DFT results

[PBEsol on HSE06 geometries] monoclinic ZrO2, lead at the zirconium position (Pb_Zr), charge -1, spin 1/2, about C1 symmetry, nucleus: Zr with 7 O at 2.00 to 2.28 Å, 3.95 Å from the atom with the most spin (remark: this charge is never the stable one): quadrupole coupling eQVzz/h of ⁹¹Zr = -27.4 MHz, net spin on the atom (in its Voronoi cell) = 0.011 electrons